At the r2SCAN shifted to the HSE06 gap level, K₂NaCuF₆ (Fm3̄m) shows a direct absorption edge (α = 10 μm⁻¹) of 4.44 eV, a direct absorption coefficient at 589 nm of 0.00 per μm and an ideal solar conversion efficiency of a 0.5 micron thick PV cell without phonon-assisted absorption of 0.0 %.
According to r2SCAN shifted to the HSE06 gap, K₄PaTa₃O₁₂ (Im3̄m) has a direct absorption edge (α = 10 μm⁻¹) of 4.99 eV, a direct absorption coefficient at 589 nm of 0.00 per μm and an ideal solar conversion efficiency of a 0.5 micron thick PV cell without phonon-assisted absorption of 0.0 %.
According to r2SCAN+rVV10 shifted to the HSE06 gap, Cs₂AgPuBr₆ (Fm3̄m) has a direct absorption edge (α = 10 μm⁻¹) of 4.74 eV, a direct absorption coefficient at 589 nm of 0.00 per μm and an ideal solar conversion efficiency of a 0.5 micron thick PV cell without phonon-assisted absorption of 0.5 %.
According to r2SCAN+rVV10 shifted to the HSE06 gap, elpasolite Cs₂NaScBr₆ has a direct absorption edge (α = 10 μm⁻¹) of 4.87 eV, a direct absorption coefficient at 589 nm of 0.00 per μm and an ideal solar conversion efficiency of a 0.5 micron thick PV cell without phonon-assisted absorption of 0.0 %.